Calculated properties

We ran r2SCAN+U on Ni₃MnO₄ [I4/mmm] and found that its formation energy per atom is -1.40 eV per atom.
We ran HSE06 on MgZnAl₂GeTe₃ [Pc] and found that its formation energy per atom is -0.48 eV per atom.
When LuAgSi₂O₆ [C2/c] is calculated with HSE06, the formation energy per atom is -2.71 eV per atom.
We ran r2SCAN on Nb₂MoBC₂ [Cmcm] and found that its formation energy per atom is -0.65 eV per atom.
When GaAl₃Sb₂As₂ [P4̄m2] is calculated with r2SCAN+rVV10, the formation energy per atom is -0.38 eV per atom.
When gadolinium zirconate [Cc] is calculated with r2SCAN, the formation energy per atom is -3.76 eV per atom.
When K₂Ag₃Au₇ [Imm2] is calculated with r2SCAN, the formation energy per atom is -0.21 eV per atom.
We ran r2SCAN+rVV10 on Al₂SbAs [Pmn2₁] and found that its formation energy per atom is -0.40 eV per atom.
When Ni3V2O8 [R-3m] is calculated with r2SCAN+U, the formation energy per atom is -1.88 eV per atom.
We ran r2SCAN on Mg3Ni4ScTi8O24 [R3] and found that its formation energy per atom is -2.89 eV per atom.
When CaPbFeAlO₅ [P2₁2₁2₁] is calculated with r2SCAN+U, the formation energy per atom is -2.42 eV per atom.
When NiNb₇S₁₆ [P2/m] is calculated with r2SCAN+rVV10, the formation energy per atom is -1.11 eV per atom.